First-principles data

clean (110) surface of molybdenum, one impact of a neutral 15 eV Ar atom, incident along the normal, aimed at a point 0.1 Å from the highest Mo atom, on a line that passes 0.10 Å from Mo at the top and 1.47 Å from Mo 2.1 Å below the top, slab at 0 K by RPBE molecular dynamics (remark: not checked against measurements; one trajectory, not a mean) → kinetic energy of the reflected Ar 4.65 eV, share of its energy that the reflected Ar keeps 31.0 %